Computed values

When the aqueous cleavage of the Si-O bond of Si(OH)F2-OSiH3 (a cluster model of SiO2) by NH3 (3 further explicit waters, etchant at 1 mol/L, associative path) is calculated with ωB97M-V/C-PCM//B3LYP-D4 (remark: this method missed its lab check), the Gibbs energy of the reactant complex relative to the separated reactants (25 °C) is 1.0 kJ/mol, the Gibbs energy of the first transition state relative to the separated reactants (Si-N forms, 25 °C) is 35.8 kJ/mol, the Gibbs energy of the first intermediate relative to the separated reactants (adduct, 25 °C) is 9.1 kJ/mol, the Gibbs energy of the second transition state relative to the separated reactants (Si-O forms, 25 °C) is 42.2 kJ/mol, the Gibbs energy of the second intermediate relative to the separated reactants (adduct, 25 °C) is 26.8 kJ/mol and the Gibbs energy of the third transition state relative to the separated reactants (3 H transfers, 25 °C) is 64.5 kJ/mol.